Computed values

When Ni3Pt6NbSc2 [No. 12] is calculated with r2SCAN, the mean distance from Sc to its 12 nearest neighbours is 2.754 Å and the mean distance from Nb to its 12 nearest neighbours is 2.729 Å. When Ni6Rh3Sc2Y [No. 12] is calculated with r2SCAN, the mean distance from Sc to its 12 nearest neighbours is 2.679 Å and the mean distance from Y to its 12 nearest neighbours is 2.730 Å.